DFT results

formula, space group, system, theory, "shortest Pd–Al separation, defect charge 0 [Å]"
GaAlSb2, #115, "Pd_i, ordered alloy", DD-RSH-CAM, 2.53